Simulation summary

We ran r2SCAN+rVV10 on BrCdCl3Sn [Cmcm, No. 63] and found that its hole density of states mass is 2.6 m_e, its effective density of valence states at 300 K is 1.1e+20 per cm³ and its distance to the next valence band is 0.33 eV.
We ran r2SCAN+U on Ca2CrRhO6 [P21/c] and found that its site moments (Cr) is 2.02 μB and its site moments (Rh) is -0.61 μB.
When La4YN5 [I4] is calculated with r²SCAN, the r2SCAN gap without the coupling is 0.55 eV.
When Ba3RhCu [P21/m] is calculated with r²SCAN, the unscreened plasma energy of free electrons is 1.73 eV, the least unscreened plasma energy over polarisations is 1.36 eV, the lowest plasmon is 7.33 eV, the sunlight absorbed by an opaque piece is 50 %, the daylight through a 10 nm film is 31 % and the width of hyperbolic range is 0.00 eV.